First-principles data

Q: What does r2SCAN meta-GGA give for the point defect Si_{Ru}[0] (site 3 of 3) in titanium ruthenium silicide (Ti₄Ru₅Si) (P4/mmm, No. 123) (40-atom supercell) (remark: doubtful: the result may have an error that comes from the set-up or the analysis)?
A: The avg. 1NN radial relaxation around the defect (+ outward, − inward) is 0.010 Å.